DFT results

At the DFT (r2SCAN) level, an O atom (bonded to 3 Ga; 3.16 Å from the defect) at an O vacancy (charge 0; the missing O was bonded to 3 Ga; nearest metals Ga at 1.4 Å, Ga at 1.8 Å, Ga at 2.2 Å, Ga at 3.4 Å and Ga at 3.4 Å) in amorphous In-Ga-O with In:Ga = 1:5 (remark: such values missed their lab check; a learned potential made the glass) shows a ¹⁷O NMR quadrupolar coupling parameter C_Q of 4.03 MHz and a ηQ of 0.77.